DFT results

Task: estimate the LAK with a full core hole on r²SCAN geometries result for the mean spectrum of 8 random O atoms in amorphous oxide of In and Ga in the atomic ratio 2:1 (defect-free quenched configuration #8, spectral broadening 1 eV, measured ZnO peak used as the energy calibration standard) (remark: not checked against measurements; a learned potential made the glass).
Answer: O K-edge XANES peak cross-section (only peak) 0.98 Mb

Q: What does DFT-LDA give for Ti-site co-substituted BaTiO₃ perovskite (1 Mg + 2 Nb, 8-f.u. cell) (stress-free monoclinic cell (Cm), most stable ordering examined, a ≤ b ≤ c in pseudocubic notation, constant-strain values for one domain at 0 K) (remark: the same calculation in r2SCAN+rVV10 missed its lab check; the cell is polar, so this may be a frozen ferroelectric's response)?
A: The min. principal dielectric constant (static) is 71.0, the intermediate principal value of the static permittivity tensor is 91.6 and the largest principal component of the total (electronic + ionic) static dielectric tensor is 103.

Task: estimate the r²SCAN with a full core hole result for an O atom (neighbours In at 2.01 Å (which has 4 O), In at 2.14 Å (5 O), In at 2.24 Å (6 O); 2.52 Å from the defect) at an O vacancy (charge 0; the missing O was bonded to 2 In and 1 Ga; nearest metals In at 1.6 Å, Ga at 1.7 Å, In at 2.2 Å, In at 3.1 Å and Zn at 3.5 Å) in a-In–Ga–Zn–O with cation ratio In:Ga:Zn = 3:1:1 (1 eV broadening applied, energy calibrant: measured ZnO peak) (remark: such values missed their lab check; a learned potential made the glass).
Answer: O K-edge absorption threshold (taken at a cross-section of 0.25 Mb) 530.89 eV, normalized first moment of the O K-edge XAS spectrum over 528–548 eV 538.19 eV, position of the 1st of 4 absorption peaks at the O K edge 533.6 eV, photon energy of O K-edge absorption peak 2 of 4 537.7 eV, photon energy at the 3rd of 4 O K-edge absorption maxima 539.7 eV and X-ray absorption peak energy Ep (O K edge, 4th of 4 peaks) 546.7 eV

Task: estimate the r2SCAN meta-GGA result for mode I cleavage on (100) in hafnium(IV) oxide (P4₂/nmc, no. 137) (tetragonal polymorph, symmetric Hf+O termination, cut at an interlayer spacing of 1.79 Å).
Answer: unrelaxed separation energy at an opening displacement of 1.4 Å 3.774 J/m^2, unrelaxed separation energy at an opening displacement of 1.9 Å 4.381 J/m^2, unrelaxed separation energy at an opening displacement of 2.6 Å 4.768 J/m^2, unrelaxed separation energy at an opening displacement of 3.6 Å 4.944 J/m^2 and rigid separation energy in the large-separation limit 4.998 J/m^2